{"compound": "LiCuO2", "space_group": "C2/m", "system": "temperature: 300", "method": "DFT (PBEsol)", "PBEsol κ_lat enhancement from full isotopic enrichment of all elements at T = 300 K [%]": 1.0}